r2SCAN+rVV10 run on clean GaN(10-10) surface, surface N atom (bonded to 3 Ga, and to Si of the adsorbate; 0.1 Å above the adsorbate-free surface's top heavy atom; one of 2 alike) beside reacted Si2Cl6 (split into Cl4Si2 (on Ga and N) and 2 × Cl (on Ga)), surface coverage 1.01 nm⁻² (remark: other products may be lower) finished: shortest bond length N-Ga = 1.99 Å, longest bond length N-Ga = 2.06 Å, bond length N-Si (to the adsorbate) = 1.73 Å